Simulation summary

1. D019 trinickel aluminide, neutral Al vacancy, 24-atom host supercell, Ni-rich regime: LDA (remark: doubtful: it includes the strain energy of another functional's geometry) E_f 2.54 eV
2. zirconium indium germanide Zr₄InGe (P4/mcc), neutral Zr vacancy, 24-atom host supercell, chemical potentials taken from the elemental phases: PBEsol E_f 3.26 eV